| Formula | Symmetry | Case | Method | Remark | ²⁹Si principal hyperfine coupling constant (smallest in magnitude) [MHz] | Median-magnitude eigenvalue of A(²⁹Si) [MHz] | Silicon-29 hyperfine interaction along the principal axis of strongest coupling [MHz] |
|---|---|---|---|---|---|---|---|
| diamond cubic Si | Fd3̄m, No. 227 | S–F complex (S_Si–Fᵢ), charge 0, spin 1/2, about Cs symmetry, nucleus: Si with 4 Si at 2.36 to 2.37 Å, 5.88 Å from the atom with the most spin, mean of 2 alike | DFT-HSE06 | probably depends on the cell's size; sensitive to the k-mesh; the isotropic part lacks core polarization | -22.1 | -22.2 | -23.1 |
| 4H-SiC | - | Ga–H complex (Ga_Si–Hᵢ), 4H polytype, charge -1, spin 1/2, on the quasi-cubic site of Si, about Cs symmetry, nucleus: Si with 4 C at 1.85 to 1.90 Å, 3.9 Å from the atom with the most spin, mean of 2 alike | DFT-HSE06 | this charge is never the stable one; the isotropic part lacks core polarization | -28.7 | -28.9 | -40.9 |